Computed values

[HSE06] monoclinic Al₄CaPt (space group P2₁/m), Zn on the Al site (4-fold site), 1 out of 16 (remark: doubtful: it includes the strain energy of another functional's geometry): substitutional energy = 0.65 eV
[PBEsol] rhombohedral InO₃Sb (space group R3m), Ge on the Sb site, 1 out of 7: substitutional energy = 1.15 eV
[r2SCAN+D3(BJ)-ATM] Li5AlS4 (space group P21/m), Mg substituting for Al, 1 in 4: substitutional energy = 1.82 eV
[SevenNet-0 (machine-learned potential)] rhombohedral As₄Ga₇N₃ (space group R3), S on the N site, 1 out of 6: substitutional energy = -1.17 eV
[LDA] RbKAu2S2 (space group Amm2), As substituting for S (6-fold site), 1 in 8 (remark: doubtful: it includes the strain energy of another functional's geometry): substitutional energy = 1.89 eV
[HSE06+D3(BJ)] tetragonal Se₂Ti₃ (space group I4/mmm), P on the Se site, 1 out of 10 (remark: doubtful: it includes the strain energy of another functional's geometry): substitutional energy = 0.77 eV
[r2SCAN+D3(BJ)] YPd3S4 (space group Pm-3n), P substituting for S, 1 in 16: substitutional energy = 0.89 eV
[PBEsol] rhombohedral Cs₃SbTe₃ (space group R3m), Ge on the Sb site, 1 out of 4: substitutional energy = 0.59 eV